{"formula": "Ti2NbSn (110)", "sg": "No. 63", "case": "10.4-Å-thick slab", "xc": "vdW-DF3-opt2", "average DOS within approximately ±0.2 eV of the Fermi level [states/eV per atom]": 1.069}
{"formula": "RhSn2", "sg": "I4/mcm", "xc": "rev-vdW-DF2", "average DOS within approximately ±0.2 eV of the Fermi level [states/eV per atom]": 0.403}